{"formula": "NiPt5", "sg": "No. 65", "xc": "r2SCAN", "density ρ [g/cm3]": 19.46, "energy relative to competing phases [meV/atom]": -3, "cohesive energy [eV atom⁻¹]": 5.58, "density of states at the Fermi level [per eV per atom]": 1.03}